First-principles data

HISS gives near-interface Sn_Ga in an a-HfO2/a-InGaZnO4 stack (d = 2.9 Å from interface 1 into a-InGaZnO4, local coordination 4 × O) (remark: one site in one model; shallow levels aren't counted) an equilibrium charge state over the entire bandgap of amorphous InGaZnO4 of 1 e.
TASK predicts that near-interface Al_Ga in an a-Al2O3/a-InGaZnO4 stack (2.6 Å deep in a-InGaZnO4, measured from interface 2) (remark: one site in one model; shallow levels aren't counted) has an equilibrium charge state over the entire bandgap of amorphous InGaZnO4 of 0.00 e.
HSE predicts that B_i point defect near the interface of a-SiO2 on a-InGaZnO4 (d = 0.6 Å from interface 2 into a-SiO2, bonding: 3 O (q = +3), 3 O (q = +1)) (remark: one site in one model; shallow levels aren't counted; includes a wider rearrangement of the stack; the defect moves or rebonds away from this site) has an equilibrium charge state over the entire bandgap of amorphous InGaZnO4 of 3 e.